DFT results

VIn15P16 (No. 217) by r²SCAN+rVV10 -> bulk modulus K 72 GPa
In2(CN2)3 (No. 182) by DFT-r2SCAN -> atomic volume 14.0 Å^3/atom
Ca2BiO2(AsO4) (No. 36) by DFT-HSE06 -> calculated smallest direct gap 4.58 eV
V2O5 (No. 85), element: Li by DFT-HSE06 -> avg. E_bind per interstitial Li atom 3.33 eV, average Li insertion potential vs. Li metal 3.33 V, ΔV/V_0 on Li insertion 9.7 %, calculated band gap after filling with lithium 3.22 eV
AgBeAlTe3 (No. 9) by r²SCAN+rVV10 -> D_calc 5.31 g/cm^3, E_hull (compound itself excluded from the hull) 27 meV/atom, atomisation energy per atom 3.43 eV atom⁻¹
La2Mo3O12 (No. 113) by DFT-r2SCAN -> D_calc 3.90 g/cm^3, E_hull (compound itself excluded from the hull) 16 meV/atom, atomisation energy per atom 6.18 eV atom⁻¹ [expt.: La2Mo3O12 (C2/c): density 4.77 g/cm³ (289 K)]
Cu3Mg2AsO6 (No. 12) by DFT-r2SCAN -> D_calc 5.18 g/cm^3, E_hull (compound itself excluded from the hull) 6 meV/atom, atomisation energy per atom 4.55 eV atom⁻¹
MgTaN2 (No. 194) by DFT-r2SCAN (remark: the magnetic order is undecided) -> maximum local moment m_max 0.25 Bohr magnetons, volume magnetization μ_0M 0.20 T, magnitude of the spin polarization at the Fermi level 61 %, FM stabilisation energy against the most favourable competing order 0.0 meV per magnetic atom
InGa2Sb3 (No. 9) by DFT-HSE06 -> calculated E_g 0.65 eV
Li2MgNiAs2 (No. 122) by r²SCAN+rVV10 -> magnetic moment 0.00 μ_B/atom
YMg2B2N4Br (No. 164) by DFT-r2SCAN -> atomic volume 14.3 Å^3/atom
SrScZr2N4 (No. 166) by DFT-r2SCAN -> shear modulus G 142 GPa, Young's modulus 343 GPa